SrLaCo2N2 (P-4m2), on the lattice of SrLaRh2N2 by r²SCAN -> net moment 0.50 μB per atom
MoVTe4 (P-6m2) by rMS-RPBEl -> net moment 0.17 μB per atom
Co<sub>3</sub>Si (Pm-3m, No. 221) by LDA (VWN) -> net moment 0.35 μB per atom
MoCu<sub>2</sub>Br<sub>6</sub> (R-3, No. 148), -1.2% biaxial strain in the (0001) plane by r2SCAN+D3(BJ) -> net moment 0.22 μB per atom
CoBa<sub>2</sub>Ge (Cm, No. 8) by HSEsol (remark: doubtful) -> net moment 0.48 μB per atom
WMoVS<sub>4</sub> (Cm, No. 8) by HSE (remark: not the ground state) -> net moment 0.43 μB per atom
WVTe4 (Amm2) by r2SCAN+rVV10 -> net moment 0.17 μB per atom
Au<sub>5</sub>Ti (Cmmm, No. 65), at 20 GPa by PBEsol+SOC -> net moment 0.10 μB per atom
Fe<sub>4</sub>Nb (I4/mmm, No. 139) by rVV10 -> net moment 1.60 μB per atom
NbCrBa<sub>2</sub>S<sub>4</sub>O<sub>2</sub> (I4/mmm, No. 139) by HISS (remark: not the ground state) -> net moment 0.30 μB per atom
SnRuBa<sub>2</sub>O<sub>6</sub> (P4/mmm, No. 123) by HSE (remark: doubtful) -> net moment 0.20 μB per atom
Co<sub>2</sub>CaO<sub>6</sub> (P-31m, No. 162), +2.25% uniaxial strain along [11-20] by GGA-PBEsol -> net moment 0.44 μB per atom